Calculated properties

LiZnCl3 [Cmc21], free-standing 2D crystal, N = 3 layers; LDA; calculated electronic band gap 4.2 eV
YB4 [P4/mbm], (101) surface, 3.5 Å film; TM; calculated electronic band gap 0.0 eV; vs experiment: bulk YB4 (tetragonal, P4/mbm): band gap 0 eV (a metal, no gap)
Sc2TiMnSi2 [P-4m2]; r²SCAN (remark: doubtful); calculated electronic band gap 0.0 eV
YPd2Ga [Pnma], (100) surface, 7.3 Å thick; r2SCAN+D3(BJ)-ATM; calculated electronic band gap 0.0 eV
Pt3Pd7 [C2/m], (100) surface, 13.7 Å thick; HSE06; calculated electronic band gap 0.0 eV
Cs2MgSnTe4 [I-42m]; PBEsol+D3(BJ); calculated electronic band gap 1.2 eV
Cs2Zn2STe2 [C2/m]; HSE06; calculated electronic band gap 2.3 eV
Ti5FeN6 [C2/m], (010) surface, 4.5 Å thick; PBEsol (remark: not the ground state); calculated electronic band gap 0.0 eV
ordered MgSe0.5Te0.5 [I-42d]; HSE06; calculated electronic band gap 3.2 eV
Al5Sb3Se3 [Pmm2]; r²SCAN; calculated electronic band gap 1.1 eV
LuPtSn [P-62m]; r2SCAN+SOC; calculated electronic band gap 0.0 eV
Ni2AlGe3 [C2221]; HSEsol+SOC; calculated electronic band gap 0.0 eV